DFT results

Q: What does r2SCAN give for an O atom (bonded to 2 In and 2 Ga; 3.87 Å from the defect) at an O vacancy holding one H (charge -1; as H on metal; the missing O was bonded to 4 In; nearest metals In at 2.1 Å, In at 2.2 Å, In at 2.3 Å, In at 2.4 Å and Ga at 2.7 Å) in amorphous In-Ga oxide (In:Ga = 2:1) (remark: not checked against measurements; a learned potential made the glass; it may ionize in a larger cell; metals trap two of the electrons, and in HSE06 such forms are almost never as stable as charge +1; without the cell's charged background, about 0.2 eV higher per unit of positive charge; with the core hole its sign may differ)?
A: The initial-state O 1s binding energy relative to the average for oxygen in the defect-free film is 0.17 eV and the defect-induced initial-state shift in the O 1s binding energy of the same atom is 0.01 eV.

Task: estimate the r2SCAN result for an O atom (bonded to 3 Ga; 3.70 Å from the defect) at interstitial H (charge -1; as H on metal; nearest metals Ga at 1.7 Å, Zn at 1.9 Å, Ga at 2.5 Å, Ga at 2.6 Å and Ga at 3.2 Å) in amorphous In-Ga-Zn-O (In:Ga:Zn = 1:4:1) (remark: not checked against measurements; a learned potential made the glass; usually not the lowest form at this charge; without the cell's charged background, about 0.2 eV higher per unit of positive charge; with the core hole its sign may differ).
Answer: initial-state O 1s binding energy relative to the average for oxygen in the defect-free film 0.35 eV and defect-induced initial-state shift in the O 1s binding energy of the same atom -0.07 eV

Task: estimate the r2SCAN result for an O atom (neighbours Zn at 1.94 Å (which has 4 O), Zn at 1.98 Å (4 O), In at 2.21 Å (6 O), In at 2.26 Å (5 O); 2.57 Å from the defect) at interstitial H (charge -1; as H on metal; nearest metals Zn at 1.7 Å, In at 2.0 Å, Zn at 2.5 Å, Zn at 3.2 Å and In at 3.3 Å) in amorphous indium zinc oxide with an atomic In:Zn ratio of 5:1 (remark: not checked against measurements; a learned potential made the glass; usually not the lowest form at this charge; without the cell's charged background, about 0.2 eV higher per unit of positive charge; with the core hole its sign may differ).
Answer: initial-state O 1s binding energy relative to the average for oxygen in the defect-free film -0.28 eV and defect-induced initial-state shift in the O 1s binding energy of the same atom -0.24 eV

Q: What does r2SCAN give for an O atom (bonded to 3 Ga; 3.60 Å from the defect) at interstitial H (charge +1; as a hydroxyl; nearest metals Ga at 2.4 Å, Ga at 2.5 Å, Ga at 2.7 Å, Ga at 2.7 Å and In at 3.5 Å) in amorphous indium gallium oxide with an atomic In:Ga ratio of 1:5 (remark: not checked against measurements; a learned potential made the glass; includes a lasting rearrangement of the glass; without the cell's charged background, about 0.2 eV higher per unit of positive charge; with the core hole its sign may differ)?
A: The initial-state O 1s binding energy relative to the average for oxygen in the defect-free film is 0.59 eV and the defect-induced initial-state shift in the O 1s binding energy of the same atom is -0.12 eV.

Task: estimate the r2SCAN result for an O atom (bonded to 3 In; 2.95 Å from the defect) at an O vacancy with one H 2.5 Å away (charge -1; as H on metal; the missing O was bonded to 4 In; the metals nearest to the vacant site are In at 1.9 Å, In at 2.0 Å, In at 2.5 Å, In at 2.7 Å and Ga at 3.6 Å) in low-density amorphous InGaZnO4 (5.53 g/cm³) (remark: not checked against measurements; a learned potential made the glass; metals trap two of the electrons, and in HSE06 such forms are almost never as stable as charge +1; includes a lasting rearrangement of the glass; without the cell's charged background, about 0.2 eV higher per unit of positive charge; with the core hole its sign may differ).
Answer: initial-state O 1s binding energy relative to the average for oxygen in the defect-free film -0.84 eV and defect-induced initial-state shift in the O 1s binding energy of the same atom -0.55 eV

Task: estimate the r2SCAN result for an O atom (bonded to 4 Zn; 3.72 Å from the defect) at an O vacancy holding two H (charge 0; as two H on metals; the missing O was bonded to 4 Zn; nearest metals Zn at 2.0 Å, Zn at 2.1 Å, Zn at 2.4 Å, Zn at 2.8 Å and Zn at 2.9 Å) in amorphous gallium zinc oxide with an atomic Ga:Zn ratio of 1:5 (remark: not checked against measurements; a learned potential made the glass; includes a lasting rearrangement of the glass; with the core hole its sign may differ).
Answer: initial-state O 1s binding energy relative to the average for oxygen in the defect-free film -0.62 eV and defect-induced initial-state shift in the O 1s binding energy of the same atom -0.05 eV

Task: estimate the r2SCAN result for an O atom (bonded to 1 In and 3 Zn; 2.97 Å from the defect) at interstitial H (charge -1; as H on metal; nearest metals Zn at 1.6 Å, In at 1.9 Å, Zn at 2.4 Å, Zn at 3.1 Å and Zn at 3.4 Å) in amorphous indium zinc oxide with an atomic In:Zn ratio of 1:3 (remark: not checked against measurements; a learned potential made the glass; usually not the lowest form at this charge; without the cell's charged background, about 0.2 eV higher per unit of positive charge; with the core hole its sign may differ).
Answer: initial-state O 1s binding energy relative to the average for oxygen in the defect-free film 0.45 eV and defect-induced initial-state shift in the O 1s binding energy of the same atom 0.16 eV

Q: What does r2SCAN give for an O atom (bonded to 2 Ga and 1 Zn; 3.73 Å from the defect) at an O vacancy (charge 0; the missing O was bonded to 3 Ga; nearest metals Ga at 1.6 Å, Ga at 1.7 Å, Zn at 3.4 Å, Zn at 3.4 Å and Ga at 3.5 Å) in amorphous gallium zinc oxide with an atomic Ga:Zn ratio of 2:1 (remark: not checked against measurements; a learned potential made the glass; includes a lasting rearrangement of the glass; with the core hole its sign may differ)?
A: The initial-state O 1s binding energy relative to the average for oxygen in the defect-free film is -0.43 eV and the defect-induced initial-state shift in the O 1s binding energy of the same atom is 0.02 eV.

Task: estimate the r2SCAN result for an O atom (of a hydroxyl; neighbours Ga at 2.02 Å (which has 6 O), Zn at 2.11 Å (3 O), Zn at 2.12 Å (4 O); H at 0.983 Å; 0.98 Å from the defect) at interstitial H (charge -1; as a hydroxyl; nearest metals Zn at 2.2 Å, Zn at 2.3 Å, Ga at 2.4 Å, Ga at 2.5 Å and Zn at 2.6 Å) in amorphous Ga-Zn oxide (Ga:Zn = 1:1) (remark: not checked against measurements; a learned potential made the glass; metals trap two of the electrons; includes a lasting rearrangement of the glass; without the cell's charged background, about 0.2 eV higher per unit of positive charge; with the core hole its sign may differ).
Answer: initial-state O 1s binding energy relative to the average for oxygen in the defect-free film 0.66 eV and defect-induced initial-state shift in the O 1s binding energy of the same atom 1.50 eV

Q: What does r2SCAN give for an O atom (bonded to 1 In and 2 Ga; 3.90 Å from the defect) at interstitial H (charge -1; as H on metal; nearest metals Ga at 1.7 Å, In at 1.9 Å, In at 2.4 Å, Ga at 2.9 Å and Ga at 3.4 Å) in amorphous indium gallium oxide with an atomic In:Ga ratio of 1:2 (remark: not checked against measurements; a learned potential made the glass; usually not the lowest form at this charge; without the cell's charged background, about 0.2 eV higher per unit of positive charge; with the core hole its sign may differ)?
A: The initial-state O 1s binding energy relative to the average for oxygen in the defect-free film is -0.46 eV and the defect-induced initial-state shift in the O 1s binding energy of the same atom is -0.06 eV.

Q: What does r2SCAN give for an O atom (bonded to 1 In and 3 Zn; 3.16 Å from the defect) at an O vacancy (charge +2; the missing O was bonded to 1 In and 3 Zn; nearest metals Zn at 2.5 Å, In at 2.8 Å, Zn at 2.9 Å, Zn at 3.0 Å and Zn at 3.1 Å) in amorphous indium zinc oxide with an atomic In:Zn ratio of 1:2 (remark: not checked against measurements; a learned potential made the glass; without the cell's charged background, about 0.2 eV higher per unit of positive charge; with the core hole its sign may differ)?
A: The initial-state O 1s binding energy relative to the average for oxygen in the defect-free film is 0.46 eV and the defect-induced initial-state shift in the O 1s binding energy of the same atom is 0.26 eV.

Q: What does r2SCAN give for an O atom (bonded to 2 In and 1 Ga; 3.64 Å from the defect) at interstitial H (charge +1; as a hydroxyl; nearest metals Zn at 2.3 Å, In at 2.4 Å, In at 2.6 Å, In at 2.7 Å and In at 3.5 Å) in amorphous In-Ga-Zn oxide (In:Ga:Zn = 3:2:1) (remark: not checked against measurements; a learned potential made the glass; without the cell's charged background, about 0.2 eV higher per unit of positive charge; with the core hole its sign may differ)?
A: The initial-state O 1s binding energy relative to the average for oxygen in the defect-free film is 0.01 eV and the defect-induced initial-state shift in the O 1s binding energy of the same atom is 0.18 eV.

Task: estimate the r2SCAN result for an O atom (bonded to 3 In and 1 Zn; to 2 In and 1 Zn without the defect; 1.91 Å from the defect) at an O vacancy with one H 3.6 Å away (charge -1; as H on metal; the missing O was bonded to 2 In and 1 Zn; the metals nearest to the vacant site are In at 1.6 Å, In at 2.1 Å, In at 2.2 Å, Zn at 2.6 Å and Zn at 3.1 Å) in amorphous In-Ga-Zn-O (In:Ga:Zn = 3:1:1) (remark: not checked against measurements; a learned potential made the glass; it may ionize in a larger cell; metals trap two of the electrons, and in HSE06 such forms are almost never as stable as charge +1; without the cell's charged background, about 0.2 eV higher per unit of positive charge; with the core hole its sign may differ).
Answer: initial-state O 1s binding energy relative to the average for oxygen in the defect-free film -0.27 eV and defect-induced initial-state shift in the O 1s binding energy of the same atom 0.07 eV

Q: What does r2SCAN give for an O atom (bonded to 3 In and 1 Zn; 3.78 Å from the defect) at an O vacancy holding one H (charge -1; as H on metal; the missing O was bonded to 1 Ga and 3 Zn; nearest metals Zn at 1.5 Å, Ga at 1.7 Å, Zn at 2.0 Å, Zn at 2.3 Å and Ga at 3.4 Å) in amorphous In-Ga-Zn-O (In:Ga:Zn = 1:3:6) (remark: not checked against measurements; a learned potential made the glass; metals trap two of the electrons, and in HSE06 such forms are almost never as stable as charge +1; without the cell's charged background, about 0.2 eV higher per unit of positive charge; with the core hole its sign may differ)?
A: The initial-state O 1s binding energy relative to the average for oxygen in the defect-free film is -0.30 eV and the defect-induced initial-state shift in the O 1s binding energy of the same atom is -0.15 eV.

Task: estimate the r2SCAN result for an O atom (neighbours In at 2.09 Å (which has 5 O), In at 2.15 Å (6 O), In at 2.15 Å (6 O); 3.99 Å from the defect) at interstitial H (charge -1; as H on metal; nearest metals Ga at 1.6 Å, Ga at 2.9 Å, In at 2.9 Å, In at 3.0 Å and Ga at 3.2 Å) in amorphous indium gallium oxide with an atomic In:Ga ratio of 3:1 (remark: not checked against measurements; a learned potential made the glass; usually not the lowest form at this charge; without the cell's charged background, about 0.2 eV higher per unit of positive charge; with the core hole its sign may differ).
Answer: initial-state O 1s binding energy relative to the average for oxygen in the defect-free film -0.36 eV and defect-induced initial-state shift in the O 1s binding energy of the same atom -0.70 eV